Computed values

Compound; Space group; Method; Remark; Magnetization M [Bohr magnetons per atom]
Hg2GeSiP4; I-4; r2SCAN+rVV10; -; 0.00
SrTiN2; P4/nmm, #129; HSE06+D3; -; 0.00
V7Mo; R-3m, #166; r2SCAN meta-GGA; -; 0.00
MoBr2Cl3; P-1, #2; r2SCAN+U+rVV10; the magnetic order is undecided; 0.17
L12 MnPd3; Pm-3m; r2SCAN meta-GGA; the magnetic order is undecided; 0.00
Cd2GeO4; P4322; HSE06 hybrid DFT; -; 0.00
InGeS3; P-31m, #162; HSE06 hybrid DFT; -; 0.00
La2Pt2O7; Fd-3m, #227; HSE06 hybrid DFT; -; 0.00
ottemannite tin sesquisulfide; -; r2SCAN+rVV10; -; 0.00
RuIn3; P42/mnm; r2SCAN meta-GGA; -; 0.00
Ag2HgSnTe4; I-4, #82; r2SCAN meta-GGA; -; 0.00
Hf5Si4; P41212; r2SCAN meta-GGA; -; 0.00
Ti3NbO8; P2/m; r2SCAN+rVV10; the magnetic order is undecided; 0.04
Y2VO5; C2/c, #15; r2SCAN+U; the magnetic order is undecided; 0.12
Mg5SeS4; R-3m; r2SCAN+rVV10; -; 0.00
antimony trisulfide; P21/c, #14; HSE06+D3; -; 0.00
Ba2Bi2O5; P21/c, #14; HSE06 hybrid DFT; -; 0.00
Cu2InBSe4; I-4; HSE06 hybrid DFT; -; 0.00
Ho10In3Bi3; P-62m, #189; r2SCAN+rVV10; "4f moments left out; the magnetic order is undecided"; 0.05
aluminum sulfide; R-3c, #167; r2SCAN meta-GGA; -; 0.00
copper(I) sulfate; Fddd, #70; r2SCAN+rVV10; -; 0.00
Ni6Rh7; R-3m; r2SCAN meta-GGA; -; 0.78
Sr3La2Ge3O12; Ia-3d, #230; r2SCAN meta-GGA; -; 0.00
Li3Zn2Sn4; P63/mmc, #194; r2SCAN meta-GGA; -; 0.00